Calculated properties

* imiterite (Ag2HgS2) [P21/c], (010) surface, 11.8 Å film: PET-MAD-S 1.6+D3(BJ) (machine-learned potential) surface energy σ 0.65 J/m^2
* Sc5Co4Sn [P4/mmm]: hybrid DFT (HSE06) calculated band-gap energy 0.00 eV
* phi-AgIn2 [I4/mcm], Pd substituting for In, 1 in 16: DFT (r2SCAN) (remark: doubtful: the cells may differ in a second way, such as a distortion that only some of them made, so their differences needn't come from the stated change) average nearest-neighbor distance at the 15-coordinate dopant site 3.360 Å
* Bi2Ti4O11 (bismuth titanium oxide) [C2/m], point defect In_Ti (site 2 of 2), 1/8 substitution: DFT (r2SCAN) (remark: doubtful: it includes the strain energy of another functional's geometry) substitutional energy 7.10 eV
* Sr4Ag intermetallic [Fdd2], (010) face, thickness t = 7.5 Å: hybrid DFT (HSE06) work function φ 2.56 eV
* WPtNi intermetallic [I4mm], (100) face, thickness t = 5.4 Å: vdW-DF-cx (remark: doubtful: it includes the strain energy of another functional's geometry) surface energy σ 3.10 J/m^2
* Zr2PtGa3 intermetallic [P6_3/mmc], point defect V_Pt[0], 36-site supercell: DFT-PBEsol electronic density of states near the Fermi level (within about 0.4 eV) 0.785 states/eV per atom
* Co3Ni [R-3m]: SevenNet-l3i5 (machine-learned potential) (remark: without LO-TO splitting) highest-frequency Γ mode without LO–TO splitting 281 cm^-1
* HfTiSe4 (hafnium titanium selenide) [Imma], point defect Se_i[0], 24-site supercell: DFT (r2SCAN) displacement d_max of the most displaced host atom 0.136 Å
* Ba2LaRh intermetallic [P4/nmm], (101) face, thickness t = 12.0 Å: r²SCAN+SOC (remark: doubtful: it includes the strain energy of another functional's geometry) surface energy σ 0.56 J/m^2
* ZrMo2B4 (zirconium molybdenum boride) [Immm], (100) face, thickness t = 7.8 Å: mBEEF (remark: doubtful: it includes the strain energy of another functional's geometry) surface energy σ 3.07 J/m^2
* KSn2S4 [Cm]: PET-MAD-S 1.6 (machine-learned potential) maximum zone-centre vibrational frequency of the computational cell 383.1 cm^-1
* Ti4ZnInO2 (titanium zinc indium oxide) [P-6m2], point defect Ti_In[0], 32-atom cell, chemical potentials of the pure elements: hybrid DFT (HSE06) (remark: doubtful: it includes the strain energy of another functional's geometry) energy of formation -0.87 eV
* AuCu intermetallic [I4_1/amd], (101) face, thickness t = 10.3 Å: HSEsol+SOC (remark: doubtful: it includes the strain energy of another functional's geometry) surface energy σ 1.66 J/m^2
* PbVAsO6 [P312], point defect Vac_O[0], 27-atom cell, chemical potentials of the pure elements: hybrid DFT (HSE06) (remark: doubtful: it includes the strain energy of another functional's geometry) energy of formation 0.68 eV
* Ag4Sn3Se8 (silver tin selenide) [R-3m], point defect Ag_Sn[0], 30-site supercell: DFT (r2SCAN) electronic density of states near the Fermi level (within about 0.4 eV) 0.319 states/eV per atom